{"formula": "Heusler AlTiCu2", "case": "crystal structure from r2SCAN", "xc": "r2SCAN + Boltzmann transport with a constant mean free path", "remark": "this method missed its lab check", "low-field Hall coefficient R_0 at T = 295 K [×10⁻¹⁰ m³/C]": -1.97}
{"formula": "substitutional fluorine impurity (F_O) in an amorphous oxide of In and Zn in the atomic ratio 1:1", "case": "Fermi level at E_c, μ referenced to ½E[F2] and ½E[O2]", "xc": "HSE06 (relaxed in HSE06)", "remark": "a learned potential made the glass; not checked against measurements; the sites that gave a value needn't be typical; some sites trap no further electrons; some of its traps are shallow in r2SCAN, and may ionise in a larger cell", "formation energy standard deviation among defect sites, charge -1 [eV]": 1.17}
{"formula": "C-type dysprosium(III) oxide", "case": "Ta interstitial defect (Ta(i))", "xc": "r2SCAN with HSE06 band edges", "remark": "a lower state may be missing; spin-orbit coupling matters here, and is left out; less sure for a partly filled d or f shell; the host's gap may be too narrow", "double donor level (2+/+) above E_v [eV]": 4.20, "double donor level (2+/+) below E_c [eV]": 1.25, "donor level (+/0) above E_v [eV]": 4.52, "donor level (+/0) below E_c [eV]": 0.93, "acceptor level (0/-) above E_v [eV]": 5.03, "acceptor level (0/-) below E_c [eV]": 0.43}
{"formula": "cubic Cu (copper)", "sg": "Fm-3m, no. 225", "case": "isotropic in-plane tensile strain, (111) orientation, out-of-plane lattice spacing optimized", "xc": "DFT-r2SCAN", "remark": "not checked against measurements; approximate; only a few wavevectors were tested", "true stress at the onset of the first instability (elastic) [GPa]": 15.6, "biaxial engineering strain at first instability [%]": 11.1}
{"formula": "hexagonal MoP (molybdenum monophosphide)", "sg": "P-6m2, no. 187", "case": "Co-on-Mo substitution (Co(Mo)), rich conditions defined by equilibrium with the elemental solids or by vacancy formation energies falling to zero, other intermetallic or compound phases disregarded", "xc": "DFT-r2SCAN", "remark": "not checked against measurements", "E_sol(Co), Mo-rich, μ_Co = E_bulk(Co) [eV]": 1.65, "E_sol(Co), P-rich, μ_Co = E_bulk(Co) [eV]": 0.24}
{"formula": "bare monoclinic WO3(001)", "case": "ordered monolayer of the carboxylic acid C13H10O2 (R-COOH → RCOO* + H*, R = biphenyl-4-yl, H* on a surface anion), 1.84 molecules per nm², 1 per cell", "xc": "optB88-vdW on rev-vdW-DF2 geometries", "remark": "this kind of calculation missed its lab check; such changes were mostly too negative; protons moved, so the layer isn't quite the equation's product", "surface-dipole contribution to the work function change on coating (vacuum-level step, no band bending) [eV]": -1.57}
{"formula": "reaction SiH2SiH2* → 2 SiH2* on Co/Si-terminated CoSi(100) precovered with 12.8 Si per nm²", "case": "A = 1.17 nm²", "xc": "r2SCAN+rVV10//rev-vdW-DF2", "remark": "the same calculation in rev-vdW-DF2 missed its lab check on clean surfaces' barriers; the surface itself rearranges; the slab's lower magnetic state isn't used", "activation energy (E_a) relative to the adsorbed reactant state [eV]": 1.17}
{"formula": "rutile-phase TiO2 containing 2 La in place of Ti and 1 vacant O site per 8 formula units", "case": "lowest-energy site configuration examined, film of (110) orientation biaxially strained to -2%, P1 space group, axes as in ideal rutile with b ≥ a, single domain at 0 K with the cell held fixed", "xc": "DFT (LDA)", "remark": "the same calculation in r2SCAN+rVV10 missed its lab check; the rutile cell is probably only metastable; the rutile cell is partly reconstructed; for one orientation of the dopants; undoped rutile TiO2 comes out much too soft", "static relative permittivity ε_r (lowest principal value)": 13.2, "middle eigenvalue of ε_static": 26.4, "largest eigenvalue of the static dielectric tensor": 31.3}
{"formula": "SiCl3N(CH3)2* dissociation to SiCl2N(CH3)2* + Cl* over the hexagonal MoSi2(10-11) surface with Si termination", "xc": "rev-vdW-DF2", "remark": "not checked against measurements", "energy change of the surface reaction, each species adsorbed on its own [eV]": -1.21}
{"formula": "the gas-phase dissociative electron attachment e⁻ + SiCl3(StBu) → SiCl3⁻ + StBu", "xc": "r2SCAN-D4//ωB97X-D3(BJ)", "remark": "not checked against measurements", "thermochemical threshold at 0 K [eV]": 0.83}
{"formula": "a shorted capacitor of wurtzite Al0.67Sc0.33N (0001) between Pt(111) electrodes", "case": "8 cation planes thick, ordered alloy with zigzag chains of the rarer cation, fcc Pt strained to fit the film, abrupt single-domain model, with 2/3 N added for each outermost cation at its top interface", "xc": "PBEsol on r2SCAN+rVV10 geometries", "remark": "not checked against measurements; an electrode reconstructed", "up-minus-down polarization difference in n-type SBH, averaged over both electrodes [eV]": -0.20, "excess energy of the P↑ state over the P↓ state [J m-2]": -0.64}
{"formula": "NaTl-type lithium aluminide", "case": "crystal structure from r2SCAN", "xc": "r2SCAN + Boltzmann transport with a constant mean free path", "remark": "not checked against measurements", "transverse orbital magnetoresistance Δρ/ρ at Bλ = 100 T nm (averaged over three axes) [%]": 4.2, "transverse orbital magnetoresistance Δρ/ρ at Bλ = 1000 T nm (averaged over three axes) [%]": 140, "longitudinal orbital MR ratio [ρ(B) − ρ(0)]/ρ(0) at Bℓ = 100 T nm, three-axis mean [%]": 2.0, "longitudinal orbital MR ratio [ρ(B) − ρ(0)]/ρ(0) at Bℓ = 1000 T nm, three-axis mean [%]": 42}
{"formula": "Ru(EtCp)2 adsorbed on Si0.5Ge0.5(100)-(2×1), with one H on each dimer atom", "case": "undissociated, 0.82 molecules/nm²", "xc": "r2SCAN+rVV10", "remark": "one random arrangement of the alloy", "Bader net charge on the adsorbed molecule or its fragments [e]": 0.00, "adsorption-induced change in vacuum level, ΔE_vac [eV]": -0.28}
{"formula": "orthorhombic Si2N2O (disilicon dinitride oxide)", "sg": "Cmc21, no. 36", "case": "C-on-N substitution (C(N)), charge -1, atom: N with 3 Si at 1.70 to 1.75 Å, 2.8 Å from the defect", "xc": "PBEsol ΔSCF on r2SCAN geometries", "remark": "such values missed their lab check", "N 1s XPS chemical shift relative to the defect-free host [eV]": -0.91}
{"formula": "a 4-layer stack of WS2 in AbA BcB AbA BcB stacking", "case": "sites lettered from the bottom, anions in capitals", "xc": "DFT (LDA)", "remark": "not checked against measurements", "VBM energy with the top-side vacuum level set to zero [eV]": -5.337, "E_CBM w.r.t. the vacuum above the top surface [eV]": -4.324}
{"formula": "the gas-phase dissociation Cu(acac)(PH3) → Cu(PH3) + acac", "case": "acac: acetylacetonato", "xc": "PBE0-D3(BJ)//ωB97X-D3(BJ)", "remark": "not checked against measurements", "BDE(0 K) [eV]": 4.17}